Computed values

Formula	Space group	Case	Method	Result
(110)-oriented Ta5Pt surface	C2/m, monoclinic	film 12.7 angstroms in thickness	DFT (PBEsol)	density of states within about 0.2 eV of the Fermi energy 0.761 states/eV per atom
La2NiZnO6	C2/m, monoclinic	neutral vacancy on the O sublattice (5-fold site), 40 atoms per supercell, pure elements as reference	r2SCAN meta-GGA	ΔE_f 2.61 eV